diamond cubic Si
functional: SCAN
remark: the same as without the splitting, since it has no polar mode
highest phonon at Γ with LO-TO splitting: 523 cm⁻¹
measured: zone-centre LO phonon = 519.2 cm⁻¹ (diamond)

zinc-blende GaAs in F-43m
functional: PBE+D3
highest phonon at Γ with LO-TO splitting: 281 cm⁻¹
LO phonon at Γ: 281 cm⁻¹
measured: zone-centre LO phonon = 8.7 THz (n-type, approximate)

1T-TiSe₂ in P3̄m1, no. 164
functional: DFT-PBEsol
remark: the same as without the splitting, since it is a metal in PBEsol
highest phonon at Γ with LO-TO splitting: 305 cm⁻¹

rutile-type MnF₂
functional: r2SCAN+D4
remark: with HSE06's ε∞
highest phonon at Γ with LO-TO splitting: 511 cm⁻¹